First-principles data

* rhombohedral aluminum telluride Al2Te3 (space group R-3c, rhombohedral): HSE06@PBE (remark: doubtful: the step to a band edge, which was taken from another method's bands, may not hold here) calculated band gap E_g 0.75 eV; vs observed: Al2Te3 (phase not stated): band gap 2.5 eV
* orthorhombic ordered In0.8Al0.2P (space group Imm2, orthorhombic), 8 GPa: DFT (PBE) atomic volume 22.7 Å3/atom